Calculated properties

[harmonic transition-state theory on r²SCAN+rVV10//rev-vdW-DF2] loss of NO from adsorbed Co(CO)3(NO), giving Co(CO)3* and NO*, on Si-terminated CoSi2(111) already carrying 5.4 CH3 per nm², in-plane cell area 1.12 nm² (remark: the same calculation in rev-vdW-DF2 missed its lab check on clean surfaces' barriers; the surface itself rearranges; may be too fast, as any rise to the separated fragments isn't counted): log10(k_f/s⁻¹) at 200 °C = 9.4, log10(k_f/s⁻¹) at 300 °C = 10.0, log10(k_f/s⁻¹) at 400 °C = 10.5
[harmonic transition-state theory on rev-vdW-DF2] reaction MoO2(acac)2* → MoO2(acac)* + acac* on Mo(321) precovered with 9.0 NH per nm², 1.67 nm² cell, acac: acetylacetonate (remark: this method missed its lab check on clean surfaces' barriers; the layer rearranges into a higher form than its reference, and a lower one may exist; the barrier may be far too high, as the path may not begin at the reactant's lowest pose; the surface itself rearranges; the search may have missed a lower arrangement of the layer; only an estimate, as no saddle converged; may be too fast, as any rise to the separated fragments isn't counted): log10(k_f/s⁻¹) at 200 °C = -0.5, log10(k_f/s⁻¹) at 300 °C = 1.9, log10(k_f/s⁻¹) at 400 °C = 3.6
[harmonic transition-state theory on r²SCAN+rVV10//rev-vdW-DF2] the reaction cyclo[CCH(O)CH2CH2CCHCH2CH2]* + O* → cyclo[CCH(O)CH2CH2CCHCHCH2]* + OH* on Rh(100) (remark: the same calculation in rev-vdW-DF2 missed its lab check on barriers; a lower path, on which other bonds change too, may exist): log10 of the forward rate constant in site⁻¹ s⁻¹ at 200 °C and unit coverages = -2.2, log10 of the forward rate constant in site⁻¹ s⁻¹ at 300 °C and unit coverages = 0.4, log10 of the forward rate constant in site⁻¹ s⁻¹ at 400 °C and unit coverages = 2.3, lg(k_rev/s⁻¹) at 300 °C, site-normalised, unit coverages = -4.7
[harmonic transition-state theory on RPBE//rev-vdW-DF2] the reaction AlH(Cp)* → Al(Cp)* + H* on Al/Ir-terminated IrAl(110) (remark: an adsorbate's ring lies on the surface, and has nearly left its metal; DFT didn't follow the whole path): log10(k_f/s⁻¹) at 200 °C = 5.9, log10(k_f/s⁻¹) at 300 °C = 7.1, log10(k_f/s⁻¹) at 400 °C = 8.0
[harmonic transition-state theory on optB88-vdW//rev-vdW-DF2] reaction WH2Cp2* → WH2(cyclo[CCHCHCHCH])(Cp)* + H* on W(110) (remark: the same calculation in rev-vdW-DF2 missed its lab check on barriers; an adsorbate's ring lies on the surface, and has nearly left its metal; it probably has a faster way to split): log10(k_f/s⁻¹) at 200 °C = 6.4, log10(k_f/s⁻¹) at 300 °C = 7.7, log10(k_f/s⁻¹) at 400 °C = 8.6, lg(k_rev/s⁻¹) at 300 °C, site-normalised, unit coverages = -0.2
[harmonic transition-state theory on r²SCAN+rVV10//rev-vdW-DF2] CH2C(O)CHCC* → CH2CCHCC* + O* on the Al-terminated NiAl(100) surface (remark: the same calculation in rev-vdW-DF2 missed its lab check on barriers; no saddle was found on the path): log10(k_f/s⁻¹) at 200 °C = 3.5, log10(k_f/s⁻¹) at 300 °C = 5.3, log10(k_f/s⁻¹) at 400 °C = 6.6, lg(k_rev/s⁻¹) at 300 °C, site-normalised, unit coverages = 3.3
[harmonic transition-state theory on RPBE//rev-vdW-DF2] decomposition of CCHCHCHC* to CHCHC* + CHC* on D0₂₃-structured (I4/mmm) ZrAl3(110) with Al termination: log10(k_f/s⁻¹) at 200 °C = -1.2, log10(k_f/s⁻¹) at 300 °C = 1.2, log10(k_f/s⁻¹) at 400 °C = 2.9, lg(k_rev/s⁻¹) at 300 °C, site-normalised, unit coverages = 4.5
[harmonic transition-state theory on optB88-vdW//rev-vdW-DF2] AlH2(N(CH3)2)(a) → AlH(N(CH3)2)(a) + H(a) on RuAl (110) with Al/Ru termination (remark: the same calculation in rev-vdW-DF2 missed its lab check on barriers): log10(k_f/s⁻¹) at 200 °C = 12.3, log10(k_f/s⁻¹) at 300 °C = 12.4, log10(k_f/s⁻¹) at 400 °C = 12.6, log10 of the reactive sticking probability at 300 °C = 0.0
[harmonic transition-state theory on RPBE//rev-vdW-DF2] loss of one H atom from adsorbed CHCOH to the Ir(100) surface, leaving CCOH* and H*: log10(k_f/s⁻¹) at 200 °C = 2.6, log10(k_f/s⁻¹) at 300 °C = 4.5, log10(k_f/s⁻¹) at 400 °C = 5.8, lg(k_rev/s⁻¹) at 300 °C, site-normalised, unit coverages = 6.7, log10 of the reactive sticking probability at 300 °C = 0.0
[harmonic transition-state theory on optB88-vdW//rev-vdW-DF2] reaction Ru(tmm)(CO)3* → Ru(tmm)(CO)2* + CO* on Ru(0001) precovered with 7.5 CO per nm², 1.59 nm² cell, tmm: trimethylenemethane (remark: the same calculation in rev-vdW-DF2 missed its lab check on clean surfaces' barriers; an earlier saddle may be higher; may be too fast, as any rise to the separated fragments isn't counted): log10(k_f/s⁻¹) at 200 °C = 12.2, log10(k_f/s⁻¹) at 300 °C = 12.4, log10(k_f/s⁻¹) at 400 °C = 12.5, log10 of the reactive sticking coefficient at 300 °C, neglecting site blocking by the layer = 0.0
[harmonic transition-state theory on rev-vdW-DF2] WOCl4* → WOCl3* + Cl* on tetragonal WSi2(112), Si-terminated, 3.2 N(CH3)2 nm⁻² precoverage, in-plane cell area 1.24 nm² (remark: this method missed its lab check on clean surfaces' barriers; the layer rearranges into a higher form than its reference, and a lower one may exist; may be too fast, as any rise to the separated fragments isn't counted): log10(k_f/s⁻¹) at 200 °C = 1.4, log10(k_f/s⁻¹) at 300 °C = 3.4, log10(k_f/s⁻¹) at 400 °C = 4.8
[harmonic transition-state theory on r²SCAN+rVV10//rev-vdW-DF2] the reaction Si3H8* → SiH3SiH2SiH2* + H* on Co/Si-terminated CoSi(100) precovered with 2.6 acac per nm², 1.56 nm² cell, acac: acetylacetonate (remark: the same calculation in rev-vdW-DF2 missed its lab check on clean surfaces' barriers; an adsorbate has partly split; it may split as it lands; the slab's lower magnetic state isn't used): log10(k_f/s⁻¹) at 200 °C = 5.4, log10(k_f/s⁻¹) at 300 °C = 6.9, log10(k_f/s⁻¹) at 400 °C = 7.9